Calculated properties

Y2FeNpO8 (space group Cmmm) / r2SCAN+U / electron DOS effective mass: 24 m_0 / effective DOS N_c (T = 300 K): 2.9e+21 per cm³ / splitting between the lowest CB and the next like-spin CB: 0.04 eV / m_h: 3.1 m_0 / effective hole mass for density of states calculations: 3.7 m_0 / valence band effective density of states N_v at 300 K: 1.8e+20 per cm³